Computed values

HSE12 predicts that PdTaZn$_{2}$(110) (P4/mmm) (6.1 Å slab) (remark: doubtful: it includes the strain energy of another functional's geometry) has an E$_{surf}$ of 1.90 J/m2.
DFT-PBEsol gives L10 FeNi(110) (5.2 Å slab) an E$_{surf}$ of 2.74 J/m2.
PET-OMAD-S (machine-learned potential) predicts that Al$_{2}$As$_{5}$B$_{2}$Ga$_{2}$P (C2) has a mean atomic volume of 19.0 Å^3/atom.
DFT-HSE06 predicts that the (100) surface of LaZrSi (P4/nmm) (8.5 Å film) (remark: doubtful: it includes the strain energy of another functional's geometry) has an E$_{surf}$ of 1.24 J/m2.